First-principles data

Task: estimate the DFT (r2SCAN) result for Zr8Bi (I4/mmm) (remark: the crystal is unstable).
Answer: energy given off on taking up H2 2.10 eV per molecule